gas-phase reaction ZnCl(OH) → Zn(OH) + Cl; a collision-limit estimate on PBE0-D3(BJ) (remark: not checked against measurements); log₁₀ of the upper-bound high-pressure-limit rate coefficient in s⁻¹ at 200 °C -30.9; log₁₀ of the upper-bound high-pressure-limit rate coefficient in s⁻¹ at 300 °C -22.6; log₁₀ of the upper-bound high-pressure-limit rate coefficient in s⁻¹ at 400 °C -16.8
the gas-phase reaction RhCl3 → RhCl2 + Cl; a collision-limit estimate on r2SCAN-D4//PBE0-D3(BJ) (remark: not checked against measurements; a ground state's spin is unsure); log₁₀ of the upper-bound high-pressure-limit rate coefficient in s⁻¹ at 200 °C -9.4; log₁₀ of the upper-bound high-pressure-limit rate coefficient in s⁻¹ at 300 °C -4.9; log₁₀ of the upper-bound high-pressure-limit rate coefficient in s⁻¹ at 400 °C -1.8
gas-phase reaction Mo(MeCp)(CO)2(NO) → Mo(MeCp)(CO)2 + NO; a collision-limit estimate on CCSD(T)//PBE0-D3(BJ) (remark: not checked against measurements; a ground state's spin is unsure); log₁₀ of the upper-bound high-pressure-limit rate coefficient in s⁻¹ at 200 °C -19.6; log₁₀ of the upper-bound high-pressure-limit rate coefficient in s⁻¹ at 300 °C -12.8; log₁₀ of the upper-bound high-pressure-limit rate coefficient in s⁻¹ at 400 °C -8.1
gas-phase reaction Ru(Me-amd)2 → Ru(Me-amd) + Me-amd, Me-amd: N,N'-dimethylacetamidinato; a collision-limit estimate on ωB97M-V//PBE0-D3(BJ) (remark: not checked against measurements; a ground state's spin is unsure); log₁₀ of the upper-bound high-pressure-limit rate coefficient in s⁻¹ at 200 °C -26.7; log₁₀ of the upper-bound high-pressure-limit rate coefficient in s⁻¹ at 300 °C -18.4; log₁₀ of the upper-bound high-pressure-limit rate coefficient in s⁻¹ at 400 °C -12.6
gas-phase reaction Bi(OiPr)3 → Bi(OiPr)2 + OiPr; a collision-limit estimate on ωB97M(2)//PBE0-D3(BJ) (remark: not checked against measurements); log₁₀ of the upper-bound high-pressure-limit rate coefficient in s⁻¹ at 200 °C -11.1; log₁₀ of the upper-bound high-pressure-limit rate coefficient in s⁻¹ at 300 °C -5.6; log₁₀ of the upper-bound high-pressure-limit rate coefficient in s⁻¹ at 400 °C -1.6
the gas-phase reaction Ag(hfac)(PH3) → Ag(hfac) + PH3, hfac: hexafluoroacetylacetonato; a collision-limit estimate on ωB97M-V//PBE0-D3(BJ) (remark: not checked against measurements); log₁₀ of the upper-bound high-pressure-limit rate coefficient in s⁻¹ at 200 °C 4.2; log₁₀ of the upper-bound high-pressure-limit rate coefficient in s⁻¹ at 300 °C 6.4; log₁₀ of the upper-bound high-pressure-limit rate coefficient in s⁻¹ at 400 °C 7.9
gas-phase reaction SiMe(NMe2)3 → SiMe(NMe2)2 + NMe2; a collision-limit estimate on ωB97M-V//PBE0-D3(BJ) (remark: not checked against measurements); log₁₀ of the upper-bound high-pressure-limit rate coefficient in s⁻¹ at 200 °C -25.2; log₁₀ of the upper-bound high-pressure-limit rate coefficient in s⁻¹ at 300 °C -17.2; log₁₀ of the upper-bound high-pressure-limit rate coefficient in s⁻¹ at 400 °C -11.6
gas-phase reaction InH3(py) → InH3 + pyridine, py: pyridine; a collision-limit estimate on r2SCAN-D4//PBE0-D3(BJ) (remark: not checked against measurements); log₁₀ of the upper-bound high-pressure-limit rate coefficient in s⁻¹ at 200 °C 8.0; log₁₀ of the upper-bound high-pressure-limit rate coefficient in s⁻¹ at 300 °C 9.6; log₁₀ of the upper-bound high-pressure-limit rate coefficient in s⁻¹ at 400 °C 10.7
gas-phase reaction AsMe2(OH) → AsMe2 + OH; a collision-limit estimate on r2SCAN-D4//PBE0-D3(BJ) (remark: not checked against measurements); log₁₀ of the upper-bound high-pressure-limit rate coefficient in s⁻¹ at 200 °C -19.7; log₁₀ of the upper-bound high-pressure-limit rate coefficient in s⁻¹ at 300 °C -13.2; log₁₀ of the upper-bound high-pressure-limit rate coefficient in s⁻¹ at 400 °C -8.6
gas-phase reaction Al(allyl)3 → Al(allyl)2 + allyl; a collision-limit estimate on CCSD(T)//PBE0-D3(BJ) (remark: not checked against measurements; the program warned about an electronic state); log₁₀ of the upper-bound high-pressure-limit rate coefficient in s⁻¹ at 200 °C -10.3; log₁₀ of the upper-bound high-pressure-limit rate coefficient in s⁻¹ at 300 °C -5.1; log₁₀ of the upper-bound high-pressure-limit rate coefficient in s⁻¹ at 400 °C -1.4
gas-phase reaction SnMe3(acac) → SnMe2(acac) + Me, acac: acetylacetonato; a collision-limit estimate on ωB97M(2)//PBE0-D3(BJ) (remark: not checked against measurements); log₁₀ of the upper-bound high-pressure-limit rate coefficient in s⁻¹ at 200 °C -13.1; log₁₀ of the upper-bound high-pressure-limit rate coefficient in s⁻¹ at 300 °C -7.6; log₁₀ of the upper-bound high-pressure-limit rate coefficient in s⁻¹ at 400 °C -3.7
gas-phase reaction ZnMe(OtBu) → ZnMe + OtBu; a collision-limit estimate on ωB97M(2)//PBE0-D3(BJ) (remark: not checked against measurements); log₁₀ of the upper-bound high-pressure-limit rate coefficient in s⁻¹ at 200 °C -24.3; log₁₀ of the upper-bound high-pressure-limit rate coefficient in s⁻¹ at 300 °C -16.8; log₁₀ of the upper-bound high-pressure-limit rate coefficient in s⁻¹ at 400 °C -11.6
gas-phase reaction SiF4(NH2Me) → SiF4 + MeNH2; a collision-limit estimate on CCSD(T)//PBE0-D3(BJ) (remark: not checked against measurements; at the collision or kT/h limit); log₁₀ of the upper-bound high-pressure-limit rate coefficient in s⁻¹ at 200 °C 13.0; log₁₀ of the upper-bound high-pressure-limit rate coefficient in s⁻¹ at 300 °C 13.1
gas-phase reaction Zn(NH2)(NMe2) → Zn(NH2) + NMe2; a collision-limit estimate on ωB97M-V//PBE0-D3(BJ) (remark: not checked against measurements); log₁₀ of the upper-bound high-pressure-limit rate coefficient in s⁻¹ at 200 °C -13.2; log₁₀ of the upper-bound high-pressure-limit rate coefficient in s⁻¹ at 300 °C -7.6; log₁₀ of the upper-bound high-pressure-limit rate coefficient in s⁻¹ at 400 °C -3.8
gas-phase reaction Mg(NH2)2 → Mg(NH2) + NH2; a collision-limit estimate on r2SCAN-D4//PBE0-D3(BJ) (remark: not checked against measurements); log₁₀ of the upper-bound high-pressure-limit rate coefficient in s⁻¹ at 200 °C -18.4; log₁₀ of the upper-bound high-pressure-limit rate coefficient in s⁻¹ at 300 °C -12.2; log₁₀ of the upper-bound high-pressure-limit rate coefficient in s⁻¹ at 400 °C -7.8
gas-phase reaction Ru(MeCp)(dmpd) → Ru(MeCp) + dmpd, dmpd: 2,4-dimethylpentadienyl; a collision-limit estimate on CCSD(T)//PBE0-D3(BJ) (remark: not checked against measurements); log₁₀ of the upper-bound high-pressure-limit rate coefficient in s⁻¹ at 200 °C -38.0; log₁₀ of the upper-bound high-pressure-limit rate coefficient in s⁻¹ at 300 °C -27.7; log₁₀ of the upper-bound high-pressure-limit rate coefficient in s⁻¹ at 400 °C -20.4
gas-phase reaction Sn(OSiMe3)4 → Sn(OSiMe3)3 + OSiMe3; a collision-limit estimate on PBE0-D3(BJ) (remark: not checked against measurements); log₁₀ of the upper-bound high-pressure-limit rate coefficient in s⁻¹ at 200 °C -22.3; log₁₀ of the upper-bound high-pressure-limit rate coefficient in s⁻¹ at 300 °C -14.8; log₁₀ of the upper-bound high-pressure-limit rate coefficient in s⁻¹ at 400 °C -9.6
gas-phase reaction In(vinyl)3 → In(vinyl)2 + vinyl; a collision-limit estimate on PBE0-D3(BJ) (remark: not checked against measurements); log₁₀ of the upper-bound high-pressure-limit rate coefficient in s⁻¹ at 200 °C -12.4; log₁₀ of the upper-bound high-pressure-limit rate coefficient in s⁻¹ at 300 °C -6.8; log₁₀ of the upper-bound high-pressure-limit rate coefficient in s⁻¹ at 400 °C -2.8
gas-phase reaction HfI → Hf + I; a collision-limit estimate on ωB97M(2)//PBE0-D3(BJ) (remark: not checked against measurements; spin-orbit coupling is treated only roughly); log₁₀ of the upper-bound high-pressure-limit rate coefficient in s⁻¹ at 200 °C -19.8; log₁₀ of the upper-bound high-pressure-limit rate coefficient in s⁻¹ at 300 °C -13.8; log₁₀ of the upper-bound high-pressure-limit rate coefficient in s⁻¹ at 400 °C -9.6
gas-phase reaction Cu(acac)(SMe2) → Cu(acac) + Me2S, acac: acetylacetonato; a collision-limit estimate on ωB97M-V//PBE0-D3(BJ) (remark: not checked against measurements); log₁₀ of the upper-bound high-pressure-limit rate coefficient in s⁻¹ at 200 °C 4.6; log₁₀ of the upper-bound high-pressure-limit rate coefficient in s⁻¹ at 300 °C 6.9; log₁₀ of the upper-bound high-pressure-limit rate coefficient in s⁻¹ at 400 °C 8.5
gas-phase reaction InMe2(OiPr) → InMe(OiPr) + Me; a collision-limit estimate on ωB97M(2)//PBE0-D3(BJ) (remark: not checked against measurements); log₁₀ of the upper-bound high-pressure-limit rate coefficient in s⁻¹ at 200 °C -11.5; log₁₀ of the upper-bound high-pressure-limit rate coefficient in s⁻¹ at 300 °C -6.4; log₁₀ of the upper-bound high-pressure-limit rate coefficient in s⁻¹ at 400 °C -2.8
gas-phase reaction SiF3Br → SiF3 + Br; a collision-limit estimate on PBE0-D3(BJ) (remark: not checked against measurements); log₁₀ of the upper-bound high-pressure-limit rate coefficient in s⁻¹ at 200 °C -27.5; log₁₀ of the upper-bound high-pressure-limit rate coefficient in s⁻¹ at 300 °C -19.8; log₁₀ of the upper-bound high-pressure-limit rate coefficient in s⁻¹ at 400 °C -14.4
the gas-phase reaction Mg(MeCp)2 → Mg(MeCp) + MeCp; a collision-limit estimate on r2SCAN-D4//PBE0-D3(BJ) (remark: not checked against measurements); log₁₀ of the upper-bound high-pressure-limit rate coefficient in s⁻¹ at 200 °C -14.4; log₁₀ of the upper-bound high-pressure-limit rate coefficient in s⁻¹ at 300 °C -8.3; log₁₀ of the upper-bound high-pressure-limit rate coefficient in s⁻¹ at 400 °C -4.1
gas-phase reaction ScCl2(NHMe) → ScCl2 + NHMe; a collision-limit estimate on CCSD(T)//PBE0-D3(BJ) (remark: not checked against measurements); log₁₀ of the upper-bound high-pressure-limit rate coefficient in s⁻¹ at 200 °C -26.2; log₁₀ of the upper-bound high-pressure-limit rate coefficient in s⁻¹ at 300 °C -18.4; log₁₀ of the upper-bound high-pressure-limit rate coefficient in s⁻¹ at 400 °C -12.9